Calculated properties

tetragonal BaIn6Sb2 [#123]
functional: r2SCAN meta-GGA
calculated density: 6.59 g/cc
signed distance to the hull of all other phases (positive above): 126 meV atom⁻¹
cohesive energy: 2.66 eV/atom
density of states at the Fermi level: 0.44 per eV per atom

hexagonal Sc2Zr3Si3 [#193]
functional: r2SCAN, from the Fermi surface
mean plasma frequency: 2.10 eV